First-principles data

* Fe2TiSi in Fm-3m: DFT-r2SCAN one-dimensional √⟨u²⟩ for Si at 0 K 4.3 pm, one-dimensional √⟨u²⟩ for Si at 300 K 5.7 pm, one-dimensional √⟨u²⟩ for Ti at 0 K 3.6 pm, one-dimensional √⟨u²⟩ for Ti at 300 K 5.1 pm, one-dimensional √⟨u²⟩ for Fe at 0 K 3.4 pm, one-dimensional √⟨u²⟩ for Fe at 300 K 5.0 pm
* CuHg₂AlSe₄ in I4̄: r2SCAN+rVV10 mean force-constant self-term for Cu 67 N/m, mean force-constant self-term for Hg 67 N/m, mean force-constant self-term for Al 162 N/m, mean force-constant self-term for Se 130 N/m